Calculated properties

| formula | system | theory | remark | result |
|---|---|---|---|---|
| amorphous SiO₂ surface bearing 4.1 OH groups per nm² | reaction O-[C3H9Si]* + AlMe3 → O-AlMe2* + [C3H9Si]Me (AlMe3 = trimethylaluminium) at a full inhibitor layer of (dimethylamino)trimethylsilane (bound by SiMe3(NMe2) + H* → SiC3H9* + C2H7N; 2.8 per nm²), 1.45 nm² cell | r²SCAN+rVV10 | not checked against measurements; one patch of a glass that a learned potential made; the slab has a lower form | apparent barrier (transition state vs. separated reactants) 1.15 eV; activation barrier from the adsorbed state 1.71 eV; energy change of reaction from isolated reactants to adsorbed products -0.87 eV; net reaction energy with reactants and products at infinite separation -0.59 eV |
| H2 adsorbed on bare Cu(111) | coverage 1.14 per nm², reacted: split into 2 × H (on Cu), 1 H-H bond opened | rev-vdW-DF2 | the same calculation in r2SCAN+rVV10 missed its lab check; other products may be lower | adsorption energy with surface reaction, referenced to the gas-phase molecule (exothermic negative) -0.07 eV |
| Co(0001) (clean surface) | O atom (bonded to C, and to 2 Co of the surface) of intact adsorbed acetic acid, coverage 1.19 per nm² | r²SCAN on r²SCAN+rVV10 geometries | - | ground-state partial charge on O from Bader analysis -1.26 e; Bader charge on O in the core-hole state, including the charge of the hole -0.80 e; adsorbate's uptake of Bader electrons in response to core ionisation (overstates the charge transfer) 0.76 |
| hydroxylated monoclinic HfO₂(1̄11) surface with terminal and bridging OH densities of 2.3 and 2.3 nm⁻², respectively | reaction O-H* + Hf(NMe2)4 → O-Hf(NMe2)3* + HNMe2 (first ligand exchange), 1.31 nm² cell | ωB97M-V//r²SCAN+rVV10 | not checked against measurements | reactant adsorption energy (negative if bound) -3.34 eV; net reaction energy including product desorption, from separated reactants to separated products -3.70 eV; reaction energy to the adsorbed product state, referenced to the separated reactants, before desorption -3.63 eV |